{"formula": "Nd₄Fe₁₀ZnGe₃", "sg": "R-3m", "xc": "GGA-PBE", "lattice constant a [Å]": 5.331, "lattice constant c [Å]": 36.54}
{"formula": "Cd₄SeTe₃", "sg": "Pmm2", "case": "biaxially strained by -4.5% in the (100) plane", "xc": "GGA-PBEsol", "calculated band gap [eV]": 0.38}
{"formula": "RuCo₂NiSi₈", "sg": "Cm", "xc": "GFN1-xTB (tight binding)", "volume [Å³/atom]": 14.7}
{"formula": "ErCo2Cd3", "sg": "Cmcm", "xc": "GGA-PBE", "volume [Å³/atom]": 18.9}
{"formula": "GeSi₅", "sg": "Imm2", "xc": "GGA-PBE", "volume [Å³/atom]": 20.9}
{"formula": "YScGaN₃", "sg": "P3m1", "case": "biaxially strained by -1.5% in the (0001) plane", "xc": "GGA-PBE", "energy relative to the unstrained cell [meV/atom]": 7.323, "mean in-plane stress, positive in tension [GPa]": -6.518}
{"formula": "K₅NBr₂", "sg": "P4/mmm", "case": "pressure: 2 GPa", "xc": "r2SCAN+rVV10", "remark": "doubtful", "density of states within about 0.2 eV of the Fermi level [states/eV per atom]": 0.099}
{"formula": "kesterite Cu₂HgSnSe₄", "case": "+2% (001) biaxial strain, out-of-plane dimension fixed", "experimental value": "unstrained Cu2HgSnSe4 (tetragonal, I-42m): band gap = 0.17 eV", "xc": "PBEsol+D3(BJ)", "calculated band gap [eV]": 0.00}
{"formula": "Sn₂CGe", "sg": "R3m", "case": "biaxially strained by +2.25% in the (0001) plane", "xc": "LDA", "strain normal to the (0001) plane [%]": -1.196}
{"formula": "Si7C4Ge3", "sg": "Cm", "xc": "PET-OMAD-S (machine-learned potential)", "volume [Å³/atom]": 14.0}
{"formula": "PdPtI₄", "sg": "Pc", "xc": "LDA", "remark": "without LO-TO splitting", "highest zone-center phonon frequency [cm-1]": 214}
{"formula": "Nb₂W₂SSe₇", "sg": "P3m1", "case": "pressure: 2 GPa", "xc": "r2SCAN+D3(BJ)", "density of states within about 0.4 eV of the Fermi level [states/eV per atom]": 0.359}